DFT results

Compound & Symmetry & Theory & Energy of formation [eV per atom] & experimental value \\
\hline
potassium neodymium oxide KNdO$_2$ & P6$_3$/mmc & r²SCAN+rVV10 & -2.9 & - \\
copper iodide CuI & C2/m & r²SCAN+rVV10 & -0.2 & CuI (F-43m): formation enthalpy = -67.8 kJ/mol (298.15 K) \\
Rb2Ge2O3 & I213 & r²SCAN+rVV10 & -1.6 & - \\
La4Te3I2 & P-3m1 & vdW-DF-cx & -1.6 & - \\
niobium boride NbB$_2$ & I4$_1$/amd & DFT (LDA) & -0.8 & NbB2 (P6/mmm): formation enthalpy = -251 kJ/mol, or -0.8671 eV/atom (298 K) \\
Ti$_4$GeN$_2$ & Cmcm & DFT (r2SCAN) & -1.4 & - \\
YPd2Au & P4/mmm & r²SCAN+rVV10 & -0.9 & - \\
calcium copper platinum oxide CaCuPt$_2$O$_6$ & C2/m & r²SCAN+U & -1.3 & - \\
zirconium titanium oxide ZrTi$_3$O$_8$ & I$\bar{4}$2d & HSE06+D3 & -3.3 & - \\
Li8CrMn2Si6F6 & I4/mmm & DFT (r2SCAN) & -1.7 & - \\
cesium niobium telluride Cs$_3$NbTe$_4$ & Pnma & r²SCAN+rVV10 & -1.1 & - \\
beryllium cobalt oxide BeCo$_2$O$_4$ & Imma & DFT (r2SCAN) & -1.7 & - \\